Calculated properties

ordered GaP0.8As0.2 (R3m) by DFT-r2SCAN → calculated Eg (direct) 1.701 eV; vs experiment: GaP0.8As0.2 (alloy, F-43m): smallest direct gap = 2.44 eV (polycrystal, 1e+17 carriers per cm³, 300 K, electroreflectance)
TiPt2NiSi4 (Pm) by PET-OMat-S (machine-learned potential) → lowest ω_opt(Γ) (< 0 if imaginary) 74.49 cm-1
ordered Hf0.5Zr0.5O2 (Pc), at 2.5 gigapascals by HSE03 → calculated band gap 5.19 eV
TaVSe5 (I4mm) by RPBE → magnetization M 0.06 μB/atom
ordered W0.5Mo0.5Se2 (P21/m), uniaxial strain ∥ [100]: -1.2% by PBE+D3(BJ) → lattice constant a 5.838 Å, b-axis length 3.288 Å, c 12.66 Å, D_calc 8.162 g/cc, nearest-neighbor distance averaged over all atoms 2.543 Å, shortest Mo nearest-neighbour distance 2.509 Å
ordered NiSe0.5S0.5 (P-6m2) by MACE-MPA-0 (machine-learned potential) → lowest ω_opt(Γ) (< 0 if imaginary) 69.31 cm-1
rock-salt BaSe (Fm-3m), uniaxial strain ∥ [111]: +3.6% by RPBE → conduction-band effective mass 0.42 m_0
half-Heusler TiPtSn (F-43m), biaxial ε∥ = -1.5%, (001) plane by DFT-PBEsol → static dielectric constant 24.9